First-principles data

Formula	Space group	Method	CIE 1976 lightness	a* coordinate in CIELAB color space	b* coordinate in CIELAB colour space	CIELAB chroma C*
intermetallic Zr4IrPd3	#6	r2SCAN	76	0.00	4	4
TiV2Mo6	C2/m	r2SCAN	82	-1	3	3
scandium bismuth antimonide (Sc2BiSb)	#194	r2SCAN+rVV10	74	-3	0.00	3
intermetallic Sc2Ga2Al3	#12	r2SCAN	79	-1	1	1
intermetallic MgZn4In	#216	r2SCAN	96	0.00	1	1
intermetallic BaNi2In2	#12	r2SCAN	79	0.00	9	9
yttrium tantalum silicide (YTa2Si2)	#139	r2SCAN	77	1	2	2
barium palladium platinum antimonide (BaPdPtSb2)	#139	r2SCAN+rVV10	73	-2	4	4
YScTeSe	#160	r2SCAN	64	8	13	16
Mg2Rh3Ir3B4	Pm	r2SCAN	74	0.00	3	3
Zr8Pd3Au	P4/mmm	r2SCAN	82	2	1	2
yttrium scandium ruthenium silicide (YScRuSi2)	#119	r2SCAN	77	1	3	3
Y2C2Te	#15	r2SCAN	62	7	4	8
intermetallic Y2RuRhGa	#44	r2SCAN	74	4	-4	6
strontium aluminum silicide (SrAlSi)	#187	r2SCAN	67	-7	-3	7
intermetallic Nb6Mo5Ru	#71	r2SCAN	81	1	3	3
Pd2Cu2Sb	R-3m	r2SCAN	74	8	8	11
intermetallic SrLaZnGa	#216	r2SCAN	86	-4	0.00	4
LaRuIn	C2/m	r2SCAN	74	-1	3	4
TiFePtGa	F-43m	r2SCAN	75	-1	-5	6
lanthanum lutetium oxide (LaLuO2)	#166	r2SCAN	87	-5	18	19
lanthanum rhodium germanide (LaRh3Ge2)	#191	r2SCAN	81	1	16	16
lanthanum platinum telluride (La2Pt2Te)	#127	r2SCAN+rVV10	73	5	0.00	5
intermetallic ZrTa3V8	#156	r2SCAN	84	-2	0.00	2
GdZrSb	I4/mmm	r2SCAN+rVV10	71	1	1	2
calcium rhodium iridium phosphide (Ca2Rh3IrP4)	#115	r2SCAN	75	1	8	8
intermetallic YTi2Rh4Al	#166	r2SCAN	76	-2	6	6
ordered In0.75Al0.25	#166	r2SCAN	97	0.00	0.00	0.00
intermetallic Co2MnIn	#123	r2SCAN	74	2	-3	3
Sc8CSe3S4	#166	r2SCAN	57	16	3	16
Ti3Al5	Pmmm	r2SCAN	78	0.00	3	3
hexagonal manganese antimonide	-	r2SCAN	77	-1	4	5